Calculated properties

Compound; System; Theory; Remark; Result
three-coordinated Si defect (2 × Si, 1 × O neighbors) near the interface of Si(001) with HfO2; 0.4 Å into the Si from interface 1, the upper (001) face of Si against HfO2, total charge 0, reaction: Si-H → bare Si + H on a nearby anion; HSE06; "one path at one site in one model; this method missed its lab check"; E_TS − E_IS 1.76 eV
amorphous SiO2 with 4.1 OH per nm²; "Cl atom (bonded to Nb; Cl-Nb 2.33 Å; one of 4 alike) of intact adsorbed NbCl5, coverage 0.69 per nm²"; r2SCAN+rVV10; "one small patch, and a learned potential made the glass; the surface is metastable, as it has a lower form"; z coordinate relative to the highest non-hydrogen atom of the slab without adsorbate 1.6 Å
a-InGaZnO4 model prepared by cooling at 3 K/ps; "O atom (bonded to 2 In and 1 Zn; 3.72 Å from the defect) at an O vacancy holding one H (charge +1; as H on metal; the missing O was bonded to 2 In and 1 Ga; nearest metals Ga at 1.9 Å, In at 2.0 Å, In at 2.4 Å, Ga at 3.3 Å and Zn at 3.4 Å)"; LAK on r2SCAN geometries; "such values missed their lab check; a learned potential made the glass"; ¹⁷O quadrupole coupling C_Q (eQV_zz/h) 4.30 MHz
gaseous Si(NMe2)2; name: bis(dimethylamido)silicon; binary-encounter-Bethe (BEB) theory on Hartree-Fock orbitals with an ωB97M-V threshold; not checked against measurements; "Maxwellian-averaged ionization rate coefficient at an electron temperature of 2 eV 8.9e-16 m³/s; Maxwellian-averaged ionization rate coefficient at an electron temperature of 3 eV 5.3e-15 m³/s; Maxwellian-averaged ionization rate coefficient at an electron temperature of 5 eV 2.9e-14 m³/s; Maxwellian-averaged ionization rate coefficient at an electron temperature of 10 eV 1.4e-13 m³/s"
amorphous In-Ga-Zn oxide (In:Ga:Zn = 5:1:6); O atom (bonded to 2 In and 2 Zn at 1.89 to 2.57 Å), defect-free, quenched sample 4; r2SCAN with semicore states; "such values missed their lab check; a learned potential made the glass"; ¹⁷O quadrupole coupling C_Q (eQV_zz/h) -2.30 MHz
gas-phase dissociation InMe(NH3)⁻ (in loosely held pieces) → In(NH3) + CH3⁻; -; ωB97M-V//ωB97X-D3(BJ); "not checked against measurements; the ion is at best metastable; a dipole-bound anion wouldn't show in this basis"; 0 K dissociation energy 2.16 eV
monoclinic (P21/c) Hf0.5Zr0.5O2 with Bi on 18.8% of the cation sites and compensating vacancies on 4.69% of the O sites; stress-free, one quasi-random Hf13Zr13Bi6O61 cell; r2SCAN+rVV10; -; "mean static relative permittivity at constant strain 21.2; smallest principal static relative permittivity, strain-clamped 18.5; median principal value of the static relative permittivity tensor, constant strain 21.2; largest principal static ε_r at constant strain 23.9"
a parallel bilayer of MoSe2 in AbA BcB stacking; at +1% biaxial strain, sites lettered from the bottom, anions in capitals; rev-vdW-DF2 with spin-orbit coupling; not checked against measurements; "energy difference between the two topmost valence bands at K 65 meV; electrostatic potential offset Δφ of the upper layer relative to the lower (averaged over atomic positions) -56.1 mV"
Ce-doped monoclinic (P21/c) ZrO2 with 6.25% of the cation sites substituted, the dopants filling adjacent cation planes in turn, normal to the polar phase's c axis; no external stress, supercell composition Zr30Ce2O64; r2SCAN+rVV10; not checked against measurements; "K_VRH 156 GPa; modulus of rigidity (Hill average) 88 GPa"
the reaction Mo(CH2CHCH2)(CO)2* → Mo(CH2CHCH2)(CO)* + CO* on Mo(110); -; harmonic transition-state theory on rev-vdW-DF2; this method missed its lab check on barriers; "log10(k_f/s⁻¹) at 200 °C 10.0; log10(k_f/s⁻¹) at 300 °C 10.7; log10(k_f/s⁻¹) at 400 °C 11.1; log10 of the reverse rate coefficient in s⁻¹ per surface site at 300 °C, for unit coverages of the reacting species 10.4"
clean TiSi2(001) with the C54 structure; "tetrakis(dimethylamido)hafnium adsorbed on a full inhibitor layer of 3-hexyne (bound by hexyne → C6H9* + H*; 2.6 per nm²), A = 1.57 nm² per cell"; transition-state theory on r2SCAN+rVV10; "not checked against measurements; the slab has a lower form; with estimated vibrations"; log10(k_des/s⁻¹) for molecular desorption at 150 °C 12.3
monoclinic zirconia; copper on the zirconium site, charge 0, spin 1/2, about C1 symmetry, nucleus: Cu with 4 O at 1.81 to 1.89 Å, part of the defect, 3.07 Å from the atom with the most spin; r2SCAN on HSE06 geometries; -; Voronoi spin population of the atom 0.002 electrons
amorphous In-Zn oxide (In:Zn = 1:3); "Zn atom (neighbours O at 1.96, 2.01 and 2.03 Å; H at 1.67 Å; nearest metal Zn at 2.83 Å; 1.67 Å from the defect) at an O vacancy holding one H (charge +1; as H on metal; the missing O was bonded to 1 In and 3 Zn; nearest metals Zn at 1.9 Å, Zn at 1.9 Å, Zn at 2.5 Å, In at 2.7 Å and In at 3.3 Å)"; LAK ΔSCF on r2SCAN geometries; "not checked against measurements; a learned potential made the glass; the structure isn't a minimum in HSE06; without the cell's charged background, about 0.2 eV higher per unit of positive charge"; zinc 2p core-level binding energy minus its mean value in the film without defects 0.41 eV
amorphous In-Ga-Zn oxide (In:Ga:Zn = 1:3:2); "Zn atom (bonded to 4 O; 3.44 Å from the defect) at an O vacancy holding one H (charge +1; as H on metal; the missing O was bonded to 3 Ga and 1 Zn; nearest metals Ga at 1.8 Å, Ga at 2.2 Å, Ga at 2.3 Å, Zn at 2.3 Å and Ga at 2.9 Å)"; HSE06 on r2SCAN geometries; "such values missed their lab check; a learned potential made the glass"; ⁶⁷Zn quadrupolar coupling constant C_Q 43.2 MHz
gaseous RuHCl2; name: dichlorohydridoruthenium; ωB97M-V without VV10//ωB97X-D3(BJ); -; dipole moment 0.35 D
the gas-phase dissociative ionization e⁻ + AsMe2Ph → AsMePh⁺ + CH3 + 2 e⁻; -; B2GP-PLYP-D3(BJ)//ωB97X-D3(BJ); not checked against measurements; thermochemical threshold at 0 K 9.73 eV
amorphous indium zinc oxide with an atomic In:Zn ratio of 1:1; "Zn atom (bonded to 4 O; 3.44 Å from the defect) at an O vacancy (charge +2; the missing O was bonded to 3 In and 2 Zn; nearest metals In at 2.0 Å, In at 2.4 Å, Zn at 2.5 Å, Zn at 2.7 Å and In at 2.7 Å)"; LAK on r2SCAN geometries; "such values missed their lab check; a learned potential made the glass; the sign means little, as η is near 1"; ⁶⁷Zn quadrupolar coupling constant C_Q -17.2 MHz
reaction Ru(C2H5)Cp(CO)2* → Ru(cyclo[CCHCHCHCH])(C2H5)(CO)2* + H* on Ru(0001) precovered with 10.1 O per nm²; in-plane cell area 1.59 nm²; harmonic transition-state theory on rev-vdW-DF2; "this method missed its lab check on clean surfaces' barriers; may be too fast, as any rise to the separated fragments isn't counted"; "log10(k_f/s⁻¹) at 200 °C 4.4; log10(k_f/s⁻¹) at 300 °C 6.2; log10(k_f/s⁻¹) at 400 °C 7.5"
clean RuAl(110) surface after uptake of 1.0 S atoms/nm²; surface area of 1.00 nm² per cell; r2SCAN+rVV10; r2SCAN+rVV10's magnetism here may be an artefact; number of broken back bonds per cell 0.0
β-Si3N4(0001) with 6.0 NH2 and 6.0 NH per nm²; etch step (*N)2(*NH)Si(NH2) + HBr(g) → (*N)2(*NH)SiBr + NH3(g) (HBr replacing NH2), 1.50 nm² cell; r2SCAN+rVV10; the saddle covers only a later part of the step; "r(Si-Br) at the TS, bond formed 2.85 Å; r(N-H) at the TS, bond formed 1.02 Å; interatomic Br-H distance in the activated complex (bond cleaved by the reaction) 2.65 Å; interatomic Si-N distance in the activated complex (bond cleaved by the reaction) 2.73 Å; lower bound on the imaginary frequency of the first-order saddle point 176 cm⁻¹"
the gas-phase ligand exchange TiBr4 + Al(N(CH3)2)3 → Ti(N(CH3)2)Br3 + Al(N(CH3)2)2Br; -; ωB97M-V//ωB97X-D3(BJ); not checked against measurements; "enthalpy of reaction at 298 K -58.4 kJ mol⁻¹; molar Gibbs energy change on reaction at 100 °C and a pressure of 1 bar -72.4 kJ mol⁻¹; molar Gibbs energy change on reaction at 200 °C and a pressure of 1 bar -76.1 kJ mol⁻¹; molar Gibbs energy change on reaction at 300 °C and a pressure of 1 bar -79.7 kJ mol⁻¹; molar Gibbs energy change on reaction at 400 °C and a pressure of 1 bar -83.4 kJ mol⁻¹"
P21/m AuAl(010) under a thin melt-quenched Al2O3 layer; layer of 50 atoms per nm², mean of 2 samples, 160 Å² surface cell, cell with β = 92°; r2SCAN + Boltzmann transport; "this method missed its lab check on pure metals; a learned potential made the layer; a wider cell would probably scatter more"; "degree of diffuse electron scattering, 1 - p (0 when purely specular) 0.698; excess resistivity × film thickness per surface, thick-film limit, mean over current directions 14.28 μΩ cm nm; resistivity increase due to surface scattering times film thickness, per surface, for thick films carrying current along [100] 18.42 μΩ cm nm; added resistivity times thickness per surface of a thick film (current perpendicular to [100]) 10.17 μΩ cm nm"
wurtzite Al0.83Sc0.17N doped with 2.08% Y on the cation sites; fully relaxed, single Al39Sc8YN48 SQS; r2SCAN+rVV10; -; "(Z*_11 + Z*_22)/2 of Al, mean, with axis 3 along c 2.59 e; Z*_33(Al), mean, with axis 3 along c 2.73 e; (Z*_11 + Z*_22)/2 of Y, mean, with axis 3 along c 3.22 e; Z*_33(Y), mean, with axis 3 along c 3.22 e; (Z*_11 + Z*_22)/2 of Sc, mean, with axis 3 along c 2.97 e; Z*_33(Sc), mean, with axis 3 along c 3.20 e"
amorphous In-Ga-Zn oxide (In:Ga:Zn = 3:1:1); "O atom (of a hydroxyl; neighbours In at 2.07 Å (which has 5 O), In at 2.26 Å (7 O); H at 0.983 Å; 0.98 Å from the defect) at interstitial H (charge -1; as a hydroxyl; nearest metals In at 2.4 Å, In at 2.5 Å, In at 2.9 Å, Ga at 2.9 Å and Ga at 3.3 Å)"; r2SCAN; "such values missed their lab check; a learned potential made the glass; metals trap two of the electrons, and in HSE06 such forms are almost never as stable as charge +1"; "¹⁷O quadrupole coupling C_Q (eQV_zz/h) 6.35 MHz; asymmetry parameter η of the electric field gradient tensor 0.69"